Calculated properties

Crystal; System; Method; Remark; Result
OH-terminated α-cristobalite SiO2(101) with 4.9 single Si-OH groups per nm²; "band of the Si-O stretch of OH bonded to Si (mixed with the bend of OH bonded to Si; the lower in wavenumber of 2 such; 2 modes per cell) at the reacting site after the step O-SiH2I* + H2O → O-SiH2(OH)* + HI (earlier: SiH2I2 binds at O-H and loses I as HI), supercell cross-section 1.6 nm²"; rev-vdW-DF2; the product may have lower forms; mean length of the stretching bonds 1.655 Å
(0001) face of beta-Si3N4 carrying 6.0 NH2 sites and 6.0 NH sites per nm²; "band of the C-H stretch of CH2 bonded to C and N (the higher in wavenumber of 2 such; one mode per cell) at the reacting site before the step N-Hf(NH2)(NEtMe)2* + NH3 → N-Hf(NH2)2(NEtMe)* + HNEtMe (earlier: Hf(NEtMe)4 binds at N-H and loses NEtMe as HNEtMe, then NH3 replaces the grafted group's NEtMe with NH2, releasing HNEtMe), supercell cross-section 1.5 nm²"; r2SCAN+rVV10; -; "mean length of the stretching bonds 1.097 Å; Cartesian force constant between the bond's two atoms (along the bond) 28.3 eV/Å²"
a-InGaZnO4 (6.9 OH/nm²); "band of the Mo-O stretch of O bonded to Ga and Mo (mixed with the Ga-O stretch of O bonded to Ga and Mo; one mode per cell) at the reacting site after the step O-H* + MoO2Cl2 → O-MoO2Cl* + HCl, supercell cross-section 1.2 nm²"; r2SCAN+rVV10; "one small patch, and a learned potential made the glass; the product may have lower forms"; "mean length of the stretching bonds 1.830 Å; Cartesian force constant between the bond's two atoms (along the bond) 25.1 eV/Å²; share of the named motion in the band 38 %"